cubic HNZr in F4̄3m, (1 1 0) surface plane, thickness t = 8.8 Å; DFT (r2SCAN); calculated smallest valence-to-conduction band gap at the same k-point 1.742 eV
tetragonal BeCd₂SeTe₂ in I4̄m2, (1 0 0) surface plane, thickness t = 8.5 Å; hybrid DFT (HSE06); calculated smallest valence-to-conduction band gap at the same k-point 2.164 eV
monoclinic S₃SnSr₂ in C2/c, (0 0 1) surface plane, thickness t = 4.0 Å; hybrid DFT (HSE06); calculated smallest valence-to-conduction band gap at the same k-point 1.567 eV
orthorhombic AsBiCa₂Cd in Cmc2₁, (1 0 0) surface plane, thickness t = 6.7 Å; DFT (LDA) (remark: doubtful: the gap is so narrow that the bands may be crossed or inverted); calculated smallest valence-to-conduction band gap at the same k-point 0.071 eV